Simulation summary

pair of neutral Ba and Lu atoms in vacuum, lowest state found, head-on (180° c.m. scattering), c.m. energies; scalar-relativistic CCSD(T) (remark: not checked against measurements; less sure, as one determinant describes the pair poorly); distance of closest approach (at 10 eV) 1.921 Å
pair of neutral Ge and Ru atoms in vacuum, lowest state found, head-on (180° c.m. scattering), c.m. energies; scalar-relativistic ωB97M-V (remark: not checked against measurements); distance of closest approach (at 1 eV) 1.731 Å; distance of closest approach (at 3 eV) 1.666 Å; distance of closest approach (at 10 eV) 1.525 Å; distance of closest approach (at 30 eV) 1.336 Å; distance of closest approach (at 100 eV) 1.092 Å; distance of closest approach (at 300 eV) 0.853 Å
an isolated pair of neutral Cr and Ru atoms, lowest electronic state found, head-on collision, by centre-of-mass energy; scalar-relativistic Hartree-Fock (remark: not checked against measurements); distance of closest approach (at 3 eV) 1.933 Å; distance of closest approach (at 10 eV) 1.545 Å; distance of closest approach (at 30 eV) 1.262 Å; distance of closest approach (at 100 eV) 1.011 Å; distance of closest approach (at 300 eV) 0.800 Å; distance of closest approach (at 1000 eV) 0.596 Å
pair of neutral V and Au atoms in vacuum, lowest state found, head-on (180° c.m. scattering), c.m. energies; scalar-relativistic CCSD(T) (remark: not checked against measurements); distance of closest approach (at 3000 eV) 0.4613 Å
an isolated pair of neutral Ag atoms, lowest electronic state found, head-on collision, by centre-of-mass energy; scalar-relativistic r2SCAN (remark: not checked against measurements); distance of closest approach (at 1 eV) 1.990 Å; distance of closest approach (at 3 eV) 1.888 Å; distance of closest approach (at 10 eV) 1.703 Å; distance of closest approach (at 30 eV) 1.483 Å; distance of closest approach (at 100 eV) 1.207 Å; distance of closest approach (at 300 eV) 0.949 Å
pair of neutral Ne and Fe atoms in vacuum, lowest state found, head-on (180° c.m. scattering), c.m. energies; scalar-relativistic r2SCAN (remark: not checked against measurements); distance of closest approach (at 1 eV) 1.817 Å; distance of closest approach (at 3 eV) 1.566 Å; distance of closest approach (at 10 eV) 1.316 Å; distance of closest approach (at 30 eV) 1.081 Å; distance of closest approach (at 100 eV) 0.817 Å; distance of closest approach (at 300 eV) 0.589 Å
pair of neutral Na and As atoms in vacuum, lowest state found, head-on (180° c.m. scattering), c.m. energies; scalar-relativistic ωB97M-V (remark: not checked against measurements); distance of closest approach (at 1000 eV) 0.4485 Å; distance of closest approach (at 3000 eV) 0.2957 Å
pair of neutral Sn and Pt atoms in vacuum, lowest state found, head-on (180° c.m. scattering), c.m. energies; scalar-relativistic Hartree-Fock (remark: not checked against measurements; lacks spin-orbit coupling, which matters here); distance of closest approach (at 1 eV) 2.047 Å; distance of closest approach (at 3 eV) 1.942 Å; distance of closest approach (at 10 eV) 1.757 Å; distance of closest approach (at 30 eV) 1.542 Å; distance of closest approach (at 100 eV) 1.269 Å; distance of closest approach (at 300 eV) 1.013 Å
pair of neutral Li and Ti atoms in vacuum, lowest state found, head-on (180° c.m. scattering), c.m. energies; scalar-relativistic PBE0 (remark: not checked against measurements); distance of closest approach (at 1 eV) 1.773 Å; distance of closest approach (at 3 eV) 1.476 Å; distance of closest approach (at 10 eV) 1.147 Å; distance of closest approach (at 30 eV) 0.897 Å; distance of closest approach (at 100 eV) 0.628 Å; distance of closest approach (at 300 eV) 0.418 Å
pair of neutral Mg and Co atoms in vacuum, lowest state found, head-on (180° c.m. scattering), c.m. energies; scalar-relativistic Hartree-Fock (remark: not checked against measurements); distance of closest approach (at 3 eV) 2.042 Å; distance of closest approach (at 10 eV) 1.486 Å; distance of closest approach (at 30 eV) 1.156 Å; distance of closest approach (at 100 eV) 0.881 Å; distance of closest approach (at 300 eV) 0.646 Å; distance of closest approach (at 1000 eV) 0.4304 Å
an isolated pair of neutral N and W atoms, lowest electronic state found, head-on collision, by centre-of-mass energy; scalar-relativistic CCSD(T) (remark: not checked against measurements; less sure, as one determinant describes the pair poorly); distance of closest approach (at 300 eV) 0.660 Å
an isolated pair of neutral Na and Ir atoms, lowest electronic state found, head-on collision, by centre-of-mass energy; scalar-relativistic MP2 (remark: not checked against measurements; lacks spin-orbit coupling, which matters here); distance of closest approach (at 1 eV) 1.880 Å; distance of closest approach (at 3 eV) 1.745 Å; distance of closest approach (at 10 eV) 1.494 Å; distance of closest approach (at 30 eV) 1.251 Å; distance of closest approach (at 100 eV) 0.995 Å
pair of neutral Nb and Os atoms in vacuum, lowest state found, head-on (180° c.m. scattering), c.m. energies; scalar-relativistic MP2 (remark: not checked against measurements; lacks spin-orbit coupling, which matters here); distance of closest approach (at 100 eV) 1.147 Å
pair of neutral B and K atoms in vacuum, lowest state found, head-on (180° c.m. scattering), c.m. energies; scalar-relativistic CCSD(T) (remark: not checked against measurements); distance of closest approach (at 1000 eV) 0.2994 Å; distance of closest approach (at 3000 eV) 0.1718 Å
an isolated pair of neutral H and Cs atoms, lowest electronic state found, head-on collision, by centre-of-mass energy; scalar-relativistic CCSD(T) (remark: not checked against measurements); distance of closest approach (at 1 eV) 1.596 Å; distance of closest approach (at 3 eV) 1.428 Å; distance of closest approach (at 10 eV) 1.141 Å; distance of closest approach (at 30 eV) 0.856 Å; distance of closest approach (at 100 eV) 0.580 Å; distance of closest approach (at 300 eV) 0.3731 Å
pair of neutral Na and Cu atoms in vacuum, lowest state found, head-on (180° c.m. scattering), c.m. energies; scalar-relativistic MP2 (remark: not checked against measurements); distance of closest approach (at 3000 eV) 0.2814 Å
pair of neutral Ta and Os atoms in vacuum, lowest state found, head-on (180° c.m. scattering), c.m. energies; scalar-relativistic ωB97M-V (remark: not checked against measurements); distance of closest approach (at 300 eV) 0.979 Å; distance of closest approach (at 1000 eV) 0.758 Å; distance of closest approach (at 3000 eV) 0.578 Å
pair of neutral Se and Os atoms in vacuum, lowest state found, head-on (180° c.m. scattering), c.m. energies; scalar-relativistic MP2 (remark: not checked against measurements; lacks spin-orbit coupling, which matters here); distance of closest approach (at 1 eV) 1.737 Å; distance of closest approach (at 3 eV) 1.682 Å; distance of closest approach (at 10 eV) 1.559 Å; distance of closest approach (at 30 eV) 1.385 Å; distance of closest approach (at 100 eV) 1.149 Å
pair of neutral Zr and I atoms in vacuum, lowest state found, head-on (180° c.m. scattering), c.m. energies; scalar-relativistic r2SCAN (remark: not checked against measurements); distance of closest approach (at 300 eV) 0.966 Å; distance of closest approach (at 1000 eV) 0.706 Å; distance of closest approach (at 3000 eV) 0.502 Å
an isolated pair of neutral As and Os atoms, lowest electronic state found, head-on collision, by centre-of-mass energy; scalar-relativistic LDA (remark: not checked against measurements); distance of closest approach (at 1000 eV) 0.672 Å; distance of closest approach (at 3000 eV) 0.498 Å
an isolated pair of neutral C and Ba atoms, lowest electronic state found, head-on collision, by centre-of-mass energy; scalar-relativistic CCSD(T) (remark: not checked against measurements); distance of closest approach (at 1 eV) 1.652 Å; distance of closest approach (at 3 eV) 1.547 Å; distance of closest approach (at 10 eV) 1.364 Å; distance of closest approach (at 30 eV) 1.156 Å; distance of closest approach (at 100 eV) 0.904 Å; distance of closest approach (at 300 eV) 0.660 Å
an isolated pair of neutral K and Ti atoms, lowest electronic state found, head-on collision, by centre-of-mass energy; scalar-relativistic MP2 (remark: not checked against measurements); distance of closest approach (at 10 eV) 1.573 Å; distance of closest approach (at 30 eV) 1.271 Å; distance of closest approach (at 100 eV) 0.951 Å; distance of closest approach (at 300 eV) 0.716 Å; distance of closest approach (at 3000 eV) 0.3159 Å
pair of neutral Se and La atoms in vacuum, lowest state found, head-on (180° c.m. scattering), c.m. energies; scalar-relativistic CCSD(T) (remark: not checked against measurements); distance of closest approach (at 1 eV) 1.932 Å; distance of closest approach (at 3 eV) 1.871 Å; distance of closest approach (at 10 eV) 1.727 Å; distance of closest approach (at 100 eV) 1.216 Å; distance of closest approach (at 300 eV) 0.936 Å; distance of closest approach (at 3000 eV) 0.4813 Å
pair of neutral O and Si atoms in vacuum, lowest state found, head-on (180° c.m. scattering), c.m. energies; scalar-relativistic MP2 (remark: not checked against measurements); distance of closest approach (at 1000 eV) 0.3179 Å; distance of closest approach (at 3000 eV) 0.1874 Å
an isolated pair of neutral Cr and Kr atoms, lowest electronic state found, head-on collision, by centre-of-mass energy; scalar-relativistic CCSD(T) (remark: not checked against measurements); distance of closest approach (at 1 eV) 2.256 Å; distance of closest approach (at 3 eV) 1.964 Å; distance of closest approach (at 30 eV) 1.350 Å; distance of closest approach (at 100 eV) 1.051 Å; distance of closest approach (at 300 eV) 0.806 Å; distance of closest approach (at 1000 eV) 0.564 Å
an isolated pair of neutral Ga and Mo atoms, lowest electronic state found, head-on collision, by centre-of-mass energy; scalar-relativistic MP2 (remark: not checked against measurements); distance of closest approach (at 1 eV) 2.018 Å; distance of closest approach (at 3 eV) 1.853 Å; distance of closest approach (at 10 eV) 1.599 Å; distance of closest approach (at 30 eV) 1.356 Å; distance of closest approach (at 100 eV) 1.078 Å; distance of closest approach (at 300 eV) 0.835 Å
pair of neutral Sr and Lu atoms in vacuum, lowest state found, head-on (180° c.m. scattering), c.m. energies; scalar-relativistic CCSD(T) (remark: not checked against measurements); distance of closest approach (at 10 eV) 1.847 Å; distance of closest approach (at 30 eV) 1.516 Å; distance of closest approach (at 100 eV) 1.190 Å; distance of closest approach (at 300 eV) 0.932 Å; distance of closest approach (at 1000 eV) 0.687 Å
an isolated pair of neutral Ne and Sr atoms, lowest electronic state found, head-on collision, by centre-of-mass energy; scalar-relativistic r2SCAN (remark: not checked against measurements); distance of closest approach (at 1 eV) 2.088 Å; distance of closest approach (at 3 eV) 1.807 Å; distance of closest approach (at 10 eV) 1.508 Å; distance of closest approach (at 30 eV) 1.221 Å; distance of closest approach (at 100 eV) 0.910 Å; distance of closest approach (at 300 eV) 0.683 Å
pair of neutral Si and Cr atoms in vacuum, lowest state found, head-on (180° c.m. scattering), c.m. energies; scalar-relativistic CCSD(T) (remark: not checked against measurements); distance of closest approach (at 3000 eV) 0.2915 Å
an isolated pair of neutral Tc and Pb atoms, lowest electronic state found, head-on collision, by centre-of-mass energy; scalar-relativistic r2SCAN (remark: not checked against measurements; r2SCAN's free Tc atom has a configuration that isn't the lowest in CCSD(T); lacks spin-orbit coupling, which matters here); distance of closest approach (at 1 eV) 2.045 Å; distance of closest approach (at 3 eV) 1.959 Å; distance of closest approach (at 10 eV) 1.784 Å; distance of closest approach (at 30 eV) 1.552 Å; distance of closest approach (at 100 eV) 1.258 Å
pair of neutral B and Sr atoms in vacuum, lowest state found, head-on (180° c.m. scattering), c.m. energies; scalar-relativistic Hartree-Fock (remark: not checked against measurements); distance of closest approach (at 1000 eV) 0.3726 Å; distance of closest approach (at 3000 eV) 0.2244 Å
pair of neutral Cu and W atoms in vacuum, lowest state found, head-on (180° c.m. scattering), c.m. energies; scalar-relativistic PBE0 (remark: not checked against measurements); distance of closest approach (at 300 eV) 0.860 Å; distance of closest approach (at 1000 eV) 0.650 Å; distance of closest approach (at 3000 eV) 0.4756 Å